{"formula": "amorphous HfO2 with 6.7 OH per nm², carrying the product of O-H* + MoO2Br2 → O-MoO2Br* + HBr", "case": "reaction MoO2Br* + H2 → MoHOBr(OH)*, 1.19 nm² cell, gas at 10 Pa", "xc": "transition-state theory on HSE06-D3(BJ)//r2SCAN+rVV10", "remark": "not checked against measurements; one patch of a glass that a learned potential made; the product can fall back, so it assumes a further step that takes 1 s; with estimated vibrations", "log10(net TOF / s⁻¹) at 150 °C, without competing reactions": -17.8, "log10(net TOF / s⁻¹) at 250 °C, without competing reactions": -16.6, "log10(net TOF / s⁻¹) at 350 °C, without competing reactions": -15.9, "log10(net TOF / s⁻¹) at 450 °C, without competing reactions": -15.4}